Computed values

Formula, Symmetry, Case, Functional, Remark, Surface energy [J/m2]
argentic fluoride, "I4/mcm, no. 140", "(101) face, slab thickness = 3.7 Å", PET-MAD-S 1.6 (machine-learned potential), doubtful, 0.33